Computed values

crystal, space group, functional, result
CaMg2S3, P-3m1, OFR2, E_form -1.79 eV atom⁻¹
MgCdZn2Te4, Amm2, r2SCANh, computed smallest direct gap 2.218 eV
CaSc2Se4, I422, r2SCAN meta-GGA, ⟨ε∞⟩ 6.272; orientationally averaged refractive index in the long-wavelength limit 2.505
LiYAuTl, F-43m, r2SCAN meta-GGA, volume 20.2 Å^3/atom